* reaction Ir(EtCp)(cod)* → Ir(cyclo[C(CHCH3)CHCHCHCH])(cod)* + H* on Ir(211) precovered with 1.1 (EtCp) per nm², 1.82 nm² cell, cod: 1,5-cyclooctadiene: rev-vdW-DF2 (remark: this method missed its lab check on clean surfaces' barriers; the layer rearranges into a higher form than its reference, and a lower one may exist; an adsorbate's ring lies on the surface, and has nearly left its metal; the search may have missed a lower arrangement of the layer) E_TS − E_IS, with the adsorbed reactant as initial state 0.75 eV